Computed values

At the AM05 level, PbSiCSn in Cm (at 1 GPa) shows a DOS within ~0.4 eV of EF of 0.322 states/eV per atom. According to PBE, Sn2W2S6TeSe in P3m1 has a DOS within ~0.4 eV of EF of 0.316 states/eV per atom. At the PBE level, Pt2NiCu9 in P4/mmm (+3.6% shear strain between [001] and [100]) (remark: doubtful) shows a DOS within ~0.4 eV of EF of 0.464 states/eV per atom. According to PBE, V3WSe6Te2 in P3m1 (lattice fixed to that of WMo3Se6Te2) has a DOS within ~0.4 eV of EF of 0.368 states/eV per atom, a spin polarization near EF of -25.82 % and a largest local spin magnetic moment μ_spin of 1.299 Bohr magnetons. According to PBE, Pb3Cu3Sb2WO14 in P321 (remark: doubtful) has a DOS within ~0.4 eV of EF of 0.409 states/eV per atom. According to PBE, Al5W in P6322 has a DOS within ~0.4 eV of EF of 0.178 states/eV per atom. At the PBEsol level, TaZr2TiSe8 in C2/m ((100) plane strained biaxially by +1.5%, remaining dimensions unchanged) (remark: doubtful: the average over energy may be far from the value at the Fermi level itself, and can even change the other way) shows a DOS within ~0.4 eV of EF of 0.361 states/eV per atom. At the PBE level, FeCoB in Amm2 (+3% uniaxial strain along [100]) shows a DOS within ~0.4 eV of EF of 0.874 states/eV per atom, a spin polarization near EF of -36.63 %, a largest local spin magnetic moment μ_spin of 2.279 Bohr magnetons, a strain-induced change in total energy of 6.222 meV atom⁻¹ and a uniaxial stress (+ tensile, − compressive) of 7.738 GPa. At the MS2 level, klockmannite CuSe in P63/mmc (uniaxial strain ∥ [0001]: +2.4%, transverse dimensions constant) shows a DOS within ~0.4 eV of EF of 0.333 states/eV per atom. At the WC level, MnHg in Pm-3m shows a DOS within ~0.4 eV of EF of 0.551 states/eV per atom and a largest local spin magnetic moment μ_spin of 3.806 Bohr magnetons. In experiments on MnHg (Pm-3m), the ordered moment is 3.9 μB (for Mn, neutron diffraction). At the PBE level, NbTaV2O8 in C2/m (uniaxial [100] strain of +1.5%) shows a DOS within ~0.4 eV of EF of 0.512 states/eV per atom, a spin polarization near EF of 87.14 %, a largest local spin magnetic moment μ_spin of 1.678 Bohr magnetons, a strain-induced change in total energy of 0.967 meV atom⁻¹ and a uniaxial stress (+ tensile, − compressive) of 2.049 GPa. At the PBEsol level, Hf4Co7Ge6 in Im-3m (+1.2% biaxial strain in the (110) plane) (remark: doubtful: the average over energy may be far from the value at the Fermi level itself, and can even change the other way) shows a DOS within ~0.4 eV of EF of 0.463 states/eV per atom. According to PBEsol, Nb2MoO6 in P42/mnm has a DOS within ~0.4 eV of EF of 0.397 states/eV per atom. According to PBEsol, NiSi in Pnma (lattice fixed to that of PtSi) has a DOS within ~0.4 eV of EF of 0.406 states/eV per atom. At the PBEsol level, Mo2CoNiP2 in P-62m (at 6 GPa) shows a DOS within ~0.4 eV of EF of 0.616 states/eV per atom. According to r2SCAN+rVV10, Re2W2S4TeSe3 in Pm (at 1 GPa) has a DOS within ~0.4 eV of EF of 0.369 states/eV per atom.